Computed values

Formula	Space group	Method	D(E) averaged from about 0.2 eV below to about 0.2 eV above E_F [states/eV per atom]	Average v_F [10⁵ m/s]
HfAu₂Zn	Fm3̄m	LDA	0.385	7.414